{"formula": "AgAuK2S2", "sg": "P-6m2, hexagonal", "xc": "DFT-r2SCAN", "remark": "doubtful: the cell is unstable against strain in DFT", "C11 [GPa]": -12.96, "C12 [GPa]": 164.6, "C13 [GPa]": 15.65, "C33 [GPa]": 41.04, "C44 [GPa]": 16.02}
{"formula": "Co2Cu2Ti3", "sg": "I4/mmm, tetragonal", "case": "at 3 GPa", "xc": "DFT-PBEsol", "remark": "doubtful", "N(E) within ~0.2 eV of E_F [states/eV per atom]": 0.794}
{"formula": "AgCu2Ru", "sg": "P2/m, monoclinic", "case": "+2.4% biaxial strain in the (001) plane", "xc": "DFT-PBEsol", "atomic volume [Å^3/atom]": 13.7}
{"formula": "HfSe2", "sg": "P42/nmc", "xc": "DFT-r2SCAN", "electron effective mass m* [m₀]": 0.46}
{"formula": "NbWAgCu", "sg": "Pmm2", "xc": "WC", "remark": "doubtful: it includes the strain energy of another functional's geometry", "E_f [eV atom⁻¹]": 0.38}
{"formula": "AsCsNa2Se4", "sg": "I-42m, tetragonal", "case": "on the lattice of CsNa2SbSe4", "xc": "DFT-r2SCAN", "incompressibility [GPa]": 16}
{"formula": "NbS8SnTi2", "sg": "P2/m, monoclinic", "xc": "BEEF-vdW", "atomic volume [Å^3/atom]": 22.3}
{"formula": "HfO8Sn3", "sg": "P422, tetragonal", "xc": "DFT-PBEsol", "calculated lowest direct band-gap energy E_dir [eV]": 1.582}
{"formula": "Sr2BiI", "sg": "R-3m", "xc": "rev-vdW-DF2", "orientationally averaged effective hole mass (harmonic average) [m₀]": 0.358, "G_H [GPa]": 13.49, "Young's modulus (Voigt–Reuss–Hill average) [GPa]": 33.70, "C11 [GPa]": 44.10, "C12 [GPa]": 14.17}
{"formula": "As2GaInORb2", "sg": "Cm, monoclinic", "case": "at 4 GPa", "xc": "DFT-HSE06", "maximum distance from Rb to its first-shell neighbors [Å]": 2.972, "(V − V_0)/V_0 [%]": -10.30}
{"formula": "sodium hexafluorohafnate(IV)", "sg": "Immm, orthorhombic", "xc": "DFT-HSE06", "calculated lowest direct band-gap energy E_dir [eV]": 8.722}
{"formula": "FeMgSc2", "sg": "P4/mmm, tetragonal", "xc": "DFT-HSE06", "remark": "without LO-TO splitting", "maximum zone-center phonon frequency (no LO-TO splitting) [1/cm]": 295}
{"formula": "C4H7I2NS2", "sg": "Cc, monoclinic", "case": "+2.4% uniaxial strain along [010]", "xc": "DSH+SOC", "calculated lowest direct band-gap energy E_dir [eV]": 4.114}
{"formula": "Cs2SnCl5Br", "sg": "I4mm", "xc": "DFT-PBEsol", "calculated lowest direct band-gap energy E_dir [eV]": 2.182}
{"formula": "BiLaO2Sm", "sg": "P4/mmm, tetragonal", "xc": "MACE-MPA-0 (machine-learned potential)", "C44 [GPa]": 6.63, "polycrystalline Poisson's ratio ν (Hill average)": 0.349}
{"formula": "Co4Pt5Cu", "sg": "P4/mmm", "xc": "PBEsol+DMFT", "calculated energy gap [eV]": 0.00}